DFT results

VNbSr2O7 (space group Cmc2_1) by PBE+U -> a 3.903 Å, unit-cell edge length b 26.18 Å, length of lattice vector c 5.922 Å
rhombohedral Sb (space group R-3m), (0001) in-plane biaxial strain of +3.6% by PBE -> a 4.535 Å, length of lattice vector c 11.07 Å, density 6.151 g/cc, mean NN distance 3.002 Å, min. Sb–1NN distance 3.002 Å, maximum first-shell bond length around antimony 3.002 Å [measured: unstrained Sb (A7, R-3m): a = 4.307, c = 11.273 Å (299 K); unstrained Sb (grey, R-3m): density = 6.69 g/cm³]